Calculated properties

Pd$_2$InF$_8$ (palladium indium fluoride) in C2/m, no. 12 by rVV10 (remark: without LO-TO splitting) => highest zone-center phonon frequency 556 cm⁻¹
Sr$_6$ZrO$_8$ (strontium zirconium oxide) in Fm-3m, no. 225 by MACE-MPA-0 (machine-learned potential) => shear modulus (Hill average) 52.27 GPa, Young's modulus (Hill average) 128.4 GPa, elastic constant C11 147.9 GPa, elastic constant C12 44.49 GPa, elastic constant C44 52.66 GPa, Poisson's ratio (Hill average) 0.229
Ni$_3$PdCd$_8$ intermetallic in Pm-3m, no. 221 by DFT-PBEsol => lowest optical phonon at the zone centre (negative if imaginary) 73.32 cm⁻¹
ZrPtGa intermetallic in P6$_3$/mmc, no. 194 by MS0 => theoretical band gap 0.0 eV
Pt$_2$Pd$_3$ intermetallic in I4/mmm, no. 139 by DFT (LDA) (remark: doubtful: it includes the strain energy of another functional's geometry) => formation energy 0.0 eV per atom
SrZn$_3$O$_4$ (strontium zinc oxide) in Pm-3m, no. 221 by DFT-PBEsol (remark: without LO-TO splitting) => highest zone-center phonon frequency 594 cm⁻¹
Mg$_3$HfZr$_2$Ir$_3$In$_3$ in Imm2, no. 44 by rSCAN (remark: doubtful: it includes the strain energy of another functional's geometry) => energy of mixing from MgZrIrIn and MgHfIrIn in the F-43m structure -0.439 meV/atom
MgVI$_4$ (magnesium vanadium iodide) in R-3m, no. 166, +3.6% strain applied along the [11-20] axis by r2SCAN+rVV10 => net magnetic moment 0.5 μB per atom
LaNiIn$_2$Si (lanthanum nickel indium silicide) in Imm2, no. 44 by HISS => volume 21 Å³ per atom
SrAg$_2$SiS$_3$Se in P1, no. 1 by rev-vdW-DF2 => theoretical smallest direct gap 0.861 eV
Ag2HgGeTe4 in I-42m, +0.5% biaxial strain in the (100) plane by DFT-PBEsol => lowest optical phonon at the zone centre (negative if imaginary) 23.63 cm⁻¹
NbIrAl$_2$ intermetallic in P4/mmm, no. 123 by DFT-PBEsol => elastic Debye temperature 432.6 K